| compound | system | functional | remark | average length of the bonds undergoing the stretching vibration [Å] |
|---|---|---|---|---|
| α-cristobalite SiO2(101) with 4.9 single silanols per nm² | band of the Hf-Cl stretch of Cl bonded to Hf (mixed with the Hf-O stretch of OH bonded to Hf and Si; the lower in wavenumber of 2 such; one mode per cell) at the reacting site after the step O-HfCl3* + MeOH → O-HfCl2(OMe)* + HCl (earlier: HfCl4 binds at O-H and loses Cl as HCl), 1.6 nm² cell | rev-vdW-DF2 | the product may have lower forms | 2.393 |